Simulation summary

Q: What does MS-PBEl give for Ta2MnRu3 (P4/mmm)?
A: The net moment is 0.75 μB per atom.

Q: What does HISS give for a HfTi2VO8(010) slab (Immm) (9.8 Å film)?
A: The net moment is 0.08 μB per atom.

Task: estimate the r2SCAN result for a Hf2PdCu(110) slab (P4/mmm) (4.6 Å film).
Answer: density of states within about 0.2 eV of the Fermi level 1.448 states/eV per atom

Q: What does PET-OMat-S (machine-learned potential) give for Au at the Zn position (site 1 of 2) in InZnBr3 (P1) (1 in 6)?
A: The substitution energy is 2.09 eV.

Q: What does r2SCAN+D3(BJ)-ATM give for a nanosheet of ScPoBr (Pmmn) (2 layers)?
A: The electron affinity is 4.44 eV.

Q: What does HISS give for the (010) surface of Cs2SrSn2Se4 (C2/m) (4.2 Å film) (remark: doubtful: it includes the strain energy of another functional's geometry)?
A: The surface energy is 0.22 J/m².

Task: estimate the r2SCAN+rVV10 result for NiAuSn6 (R-3).
Answer: volume 23.6 Å³ per atom

Q: What does r2SCAN+D3(BJ)-ATM give for Cu7In6 (R-3m)?
A: The density of states within about 0.4 eV of the Fermi level is 0.282 states/eV per atom.

Q: What does r2SCAN+D3(BJ) give for Sb4AsTe7 (P-3m1)?
A: The lattice constant a is 4.325 Å and the lattice constant c is 23.23 Å.

Task: estimate the LDA result for Zr3InC (Pm-3m).
Answer: density of states within about 0.4 eV of the Fermi level 0.525 states/eV per atom, shear modulus (Hill average) 83.38 GPa, Young's modulus (Hill average) 211.2 GPa, elastic constant C11 295.5 GPa, elastic constant C12 78.28 GPa and elastic constant C44 69.79 GPa

Q: What does BEEF-vdW give for a Pd2NiTe2(010) slab (Ibam) (22.5 Å film) (remark: doubtful: it includes the strain energy of another functional's geometry)?
A: The surface energy is 0.21 J/m².

Q: What does r2SCAN give for BaPd6Si4 (P-6m2)?
A: The density of states within about 0.4 eV of the Fermi level is 0.384 states/eV per atom.

Task: estimate the HSEsol result for BaCaZn (P4/nmm).
Answer: calculated band gap 0.00 eV

Task: estimate the PBEsol result for LaY3Ru4Pb4Si4 (Cm).
Answer: energy of formation -0.65 eV per atom

Q: What does HSE06+D3 give for a nanosheet of Hf3Zr2S8Te2 (Cm) (2 layers)?
A: The electron affinity is 4.93 eV.

Task: estimate the PBEsol result for Pb substituting for Sb (4-fold site) in UPdSb2 (P4/nmm) (1 in 16).
Answer: lattice constant a 4.323 Å, lattice constant c 9.384 Å, mean distance from the doped site to its 4 nearest neighbours 2.812 Å and change in volume per atom 0.378 %